Simulation summary

r²SCAN gives Ba2YAlO5 in #14 a rigidity modulus of 51.2 GPa, a Young's modulus E of 128 GPa, a transverse contraction ratio of 0.25, a mass density of 5.40 g/cm^3, a bulk modulus under hydrostatic loading of 78.2 GPa and a universal anisotropic index of 0.73.
r²SCAN predicts that SrAg5Ge2 in Immm has a rigidity modulus of 23.3 GPa, a Young's modulus E of 63.0 GPa, a transverse contraction ratio of 0.35, a mass density of 7.78 g/cm^3, a bulk modulus under hydrostatic loading of 70.8 GPa and a universal anisotropic index of 2.1.
r²SCAN gives Rh4Zn3Ge in #123 a rigidity modulus of 90.7 GPa, a Young's modulus E of 237 GPa, a transverse contraction ratio of 0.31, a mass density of 10.6 g/cm^3, a bulk modulus under hydrostatic loading of 205 GPa and a universal anisotropic index of 0.15.
r²SCAN gives SrMgCu2Zn2 in #164 a rigidity modulus of 29.7 GPa, a Young's modulus E of 76.1 GPa, a transverse contraction ratio of 0.28, a mass density of 5.29 g/cm^3, a bulk modulus under hydrostatic loading of 56.7 GPa and a universal anisotropic index of 0.71.
r²SCAN predicts that YTi4Ru5 in P4/mmm has a rigidity modulus of 93.3 GPa, a Young's modulus E of 242 GPa, a transverse contraction ratio of 0.29, a mass density of 8.48 g/cm^3, a bulk modulus under hydrostatic loading of 196 GPa and a universal anisotropic index of 0.51.
r²SCAN predicts that La2IrCu3Ga4 in #115 has a rigidity modulus of 35.0 GPa, a Young's modulus E of 94.2 GPa, a transverse contraction ratio of 0.34, a mass density of 8.47 g/cm^3, a bulk modulus under hydrostatic loading of 101 GPa and a universal anisotropic index of 0.92.
r²SCAN gives PtSi2 in Fm-3m a rigidity modulus of 22.3 GPa, a Young's modulus E of 64.1 GPa, a transverse contraction ratio of 0.44, a mass density of 8.71 g/cm^3, a bulk modulus under hydrostatic loading of 169 GPa and a universal anisotropic index of 0.44.
r²SCAN predicts that Pd8Ge2Se in #12 has a rigidity modulus of 31.7 GPa, a Young's modulus E of 88.7 GPa, a transverse contraction ratio of 0.40, a mass density of 10.5 g/cm^3, a bulk modulus under hydrostatic loading of 143 GPa and a universal anisotropic index of 1.5.
r²SCAN gives NiGa2Al6 in #71 a rigidity modulus of 38.3 GPa, a Young's modulus E of 100 GPa, a transverse contraction ratio of 0.31, a mass density of 3.88 g/cm^3, a bulk modulus under hydrostatic loading of 87.3 GPa and a universal anisotropic index of 1.0.
r²SCAN predicts that Pb2(CO3)Br2 in #127 has a rigidity modulus of 14.2 GPa, a Young's modulus E of 38.3 GPa, a transverse contraction ratio of 0.35, a mass density of 6.57 g/cm^3, a bulk modulus under hydrostatic loading of 41.5 GPa and a universal anisotropic index of 2.5. Experimentally, Pb2(CO3)Br2 (phase not stated) has a density of 6.55 g/cm³ (single crystal, 288 K, synthetic tetragonal crystals, specific gravity).
r2SCAN+rVV10 predicts that C10H12ClNO3 in #4 has a rigidity modulus of 7.0 GPa, a Young's modulus E of 18.2 GPa, a transverse contraction ratio of 0.30, a mass density of 1.56 g/cm^3, a bulk modulus under hydrostatic loading of 13.9 GPa and a universal anisotropic index of 2.9.
r2SCAN+rVV10 gives C12H22N6O10 in #2 a rigidity modulus of 5.5 GPa, a Young's modulus E of 14.6 GPa, a transverse contraction ratio of 0.33, a mass density of 1.58 g/cm^3, a bulk modulus under hydrostatic loading of 13.1 GPa and a universal anisotropic index of 3.9.
r2SCAN+rVV10 gives K2BeTe2 in #72 a rigidity modulus of 10.8 GPa, a Young's modulus E of 27.9 GPa, a transverse contraction ratio of 0.29, a mass density of 3.52 g/cm^3, a bulk modulus under hydrostatic loading of 22.4 GPa and a universal anisotropic index of 1.7.
r2SCAN+rVV10 predicts that Bi3ScS6 in #148 has a rigidity modulus of 16.0 GPa, a Young's modulus E of 43.9 GPa, a transverse contraction ratio of 0.37, a mass density of 5.51 g/cm^3, a bulk modulus under hydrostatic loading of 55.4 GPa and a universal anisotropic index of 1.1.
r²SCAN gives Na2Tl2B10O17 in C2/c a rigidity modulus of 21.9 GPa, a Young's modulus E of 50.6 GPa, a transverse contraction ratio of 0.16, a mass density of 3.73 g/cm^3, a bulk modulus under hydrostatic loading of 18.6 GPa and a universal anisotropic index of 5.7.
r2SCAN+U predicts that Fe2OF3 in #38 has a rigidity modulus of 46.8 GPa, a Young's modulus E of 126 GPa, a transverse contraction ratio of 0.34, a mass density of 4.40 g/cm^3, a bulk modulus under hydrostatic loading of 133 GPa and a universal anisotropic index of 1.6.